DFT results

According to GGA-PBEsol, Ba2AgPd3Zn4 [No. 21] has a theoretical band gap of 0.0 eV.